Simulation summary

- LiWSbO₆ (130) surface (Pbcn, #60), top layer half a plane of O, then half a plane of O and O, from the bulk band edges: HSE06 hybrid DFT E_vac − E_CBM 5.23 eV